Computed values

Mn_Hf in monoclinic hafnium(IV) oxide in No. 14 (N↑ − N↓ equivalent to 5 μB at q = +2 and 4 μB at q = +1) was studied in HSE (remark: the spin is unsure; such values missed their lab check), where its effective phonon energy ħΩ in charge state +2, along the +2/+1 configuration coordinate equals 25 meV, its E(q = +1, R_eq of q = +2) − E(q = +1, R_eq of q = +1) equals 1.01 eV, its Huang–Rhys S of the final charge state +1 after a vertical transition at the geometry of charge state +2 equals 31, its effective phonon energy ħΩ in charge state +1, along the +2/+1 configuration coordinate equals 26 meV and its photoluminescence linewidth at 0 K for recombination of a conduction-band electron with the defect in charge state +2 equals 0.45 eV.